{"compound": "H GB diffusion in fcc Cu (along the Σ3(111)[1-10] STGB)", "method": "RPBE", "remark": "the same calculation in r2SCAN missed its lab check", "Q = E_f + Em along [1-10] (E_f = 0 if no defect must form) [eV]": 0.31, "Q = E_f + Em along [11-2] (E_f = 0 if no defect must form) [eV]": 0.31, "activation energy difference relative to bulk diffusion, along the easiest direction [eV]": 0.00, "activation energy in the easiest direction minus the bulk value, plus the segregation energy [eV]": 0.00}
{"compound": "interstitial La atom in densified a-SiO2", "system": "charge +3, Fermi level at mid-gap, mean over cells' lowest sites", "method": "r²SCAN+rVV10 on r²SCAN geometries", "remark": "not checked against measurements; the glass is a bond-switching model", "heat of solution relative to bulk La [eV]": -1.09, "incorporation energy relative to an isolated La atom [eV]": -5.30}
{"compound": "Li/Hf co-doped zinc-blende AlN (2.08% Li and 4.17% Hf, as fractions of cation sites)", "system": "stress-free, one quasi-random Al45Hf2LiN48 cell", "method": "GGA-PBEsol", "remark": "not checked against measurements", "unit-cell edge length a [Å]": 4.404}
{"compound": "amorphous indium gallium zinc oxide with an atomic ratio of In:Ga:Zn = 5:1:6", "system": "Ga atom (bonded to 4 O; 1.76 Å from the defect) at an O vacancy (charge +2; the missing O was bonded to 2 In and 1 Ga; nearest metals Ga at 1.8 Å, In at 2.4 Å, In at 2.6 Å, Zn at 3.2 Å and In at 3.5 Å)", "method": "HSE06 on r²SCAN geometries", "remark": "such values missed their lab check; a learned potential made the glass", "gallium-71 quadrupolar coupling C_Q [MHz]": -15.2}
{"compound": "hydroxylated monoclinic ZrO2(-111), with 4.5 bridging OH per nm²", "system": "surface Zr atom (bonded to 6 O, and to N of the adsorbate; 1.5 Å below the adsorbate-free surface's top heavy atom) beside the adsorbed product of the step O-Zr(C5H5)(NMe2)2* → O-ZrH(C5H5)(NMe2)* + MeN=CH2 (earlier: ZrCp(NMe2)3 binds at O-H and loses NMe2 as HNMe2), coverage 0.75 per nm²", "method": "HSE06 ΔSCF on r²SCAN+rVV10 geometries", "remark": "its lab check passed, but had no case like this; the product may have lower forms; less sure for a transition metal in a compound", "Zr 3d5/2 chemical shift referenced to the substrate's own Zr 3d5/2 line [eV]": -0.07}
{"compound": "the gas-phase dissociative ionization e⁻ + Rh(iPr-amd)(C2H4) → Rh(iPr-amd)⁺ + C2H4 + 2 e⁻", "system": "iPr-amd: N,N'-diisopropylacetamidinato", "method": "PBE0-D3(BJ)//ωB97X-D3(BJ)", "remark": "not checked against measurements", "0 K thermochemical threshold energy [eV]": 7.97}
{"compound": "self-trapped holes (a peroxide at charge +2) in amorphous In-Ga-Zn oxide (In:Ga:Zn = 2:3:1)", "system": "on atoms within a few Å of an O site at the top of the valence band, originally bonded to Ga at 1.86 Å, Zn at 1.88 Å, In at 2.06 Å", "method": "DD-PBE0", "remark": "a learned potential made the glass; not checked against measurements, and a related check on crystals missed; one site in one model", "(2+/0) charge transition level below the CBM [eV]": 2.13, "(2+/0) charge transition level above the VBM [eV]": 1.49}
{"compound": "corundum (Al2O3)", "system": "complex formed by the O self-interstitial and a Hf substitutional on Al, in its lowest form at each charge", "method": "HSE06 hybrid DFT", "remark": "not checked against measurements", "V_rel (q = +2, EF = VBM) [Å³]": 20.0, "relaxation volume for q = +2, EF at the CBM [Å³]": 36.5}
{"compound": "the reaction H2* → 2 H* on Rh(211) precovered with 2.2 (Cp) per nm²", "system": "1.78 nm² cell", "method": "optB88-vdW//rev-vdW-DF2", "remark": "not checked against measurements; the layer rearranges into a higher form than its reference, and a lower one may exist; it may split as it lands", "energy change of the surface reaction, each species adsorbed on its own [eV]": -0.71}
{"compound": "adsorbate-free W (110) facet", "system": "Si atom (bonded to N and 3 C) of intact adsorbed SiMe3(NEt2), coverage 0.88 per nm²", "method": "PBEsol ΔSCF on r²SCAN+rVV10 geometries", "remark": "not checked against measurements; the hole is probably overscreened in this small cell", "core-level Si 2p3/2 binding-energy shift (relative to Si bonded to N and 3 C in gaseous SiMe3(NEt2), after adding the adsorbate-free surface's work function) [eV]": 0.33}
{"compound": "Au(001) top electrode / P4mm BaTiO3(001) / SrO-terminated SrRuO3(001) bottom electrode stack under short-circuit conditions", "system": "17 cation planes thick, ending in TiO2, cubic perovskite SrRuO3 and fcc Au strained to fit the film, abrupt single-domain model, polarized away from the top interface", "method": "r²SCAN+rVV10", "remark": "not checked against measurements", "εzz at the film center (relative to bulk at the same in-plane lattice) [%]": -0.2, "bulk value of the average out-of-plane cation–anion polar shift [Å]": 0.14}
{"compound": "amorphous In-Ga-O with In:Ga = 1:2", "system": "Ga atom (bonded to 4 O at 1.83 to 1.88 Å), defect-free, quenched sample 6", "method": "LAK on r²SCAN geometries", "remark": "such values missed their lab check; a learned potential made the glass", "gallium-71 quadrupolar coupling C_Q [MHz]": 26.4}
{"compound": "rhombohedral Bi3SbTe6", "space_group": "R-3m", "system": "O substitutional on Te, an ordered alloy, on the 6c site with 3 Bi neighbours at a mean 3.07 Å, with the pure elements as reservoirs", "method": "HSE06 hybrid DFT", "remark": "a lower state may be missing; not checked against measurements", "ΔHf (EF = E_VBM + Eg/2) [eV]": -0.41, "ground-state defect charge for EF − EV = Eg/2 [e]": 0.00, "defect formation energy at the valence band maximum (q = 0) [eV]": -0.41}
{"compound": "gaseous IrMe3", "system": "name: trimethyliridium", "method": "binary-encounter-Bethe (BEB) theory on G0W0 levels//ωB97X-D3(BJ)", "remark": "not checked against measurements", "total electron-impact ionization cross section at 50 eV [Å²]": 18.2, "total electron-impact ionization cross section at 70 eV [Å²]": 18.7, "total electron-impact ionization cross section at 100 eV [Å²]": 17.9, "total electron-impact ionization cross section at 200 eV [Å²]": 14.0, "total electron-impact ionization cross section at 500 eV [Å²]": 8.11, "total electron-impact ionization cross section at 1000 eV [Å²]": 4.89}
{"compound": "tetragonal TiAlN2", "space_group": "I41/amd", "system": "In substitutional on N, an ordered alloy", "method": "r2SCAN meta-GGA", "partial charge on indium from Bader analysis [e]": -1.29, "In site moment, m(In) [Bohr magnetons]": 0, "relaxation volume [Å³]": 22.7, "shortest In-Al interatomic distance [Å]": 2.32, "shortest In-Ti interatomic distance [Å]": 2.34, "shortest In-N interatomic distance [Å]": 2.91}
{"compound": "TiSi2", "space_group": "Cmcm", "system": "Br trapped at a vacancy of Si, the lowest of the inequivalent Si sites, Br next to 4 Ti and 8 Si, including the vacancy's formation, Br taken from Br2 gas, removed Si referred to the pure element", "method": "r²SCAN+rVV10 on rescaled r²SCAN geometries", "remark": "not checked against measurements", "heat of solution without zero-point correction [eV]": 2.94, "zero-point-corrected dissolution energy (zero-point term from r²SCAN) [eV]": 2.96}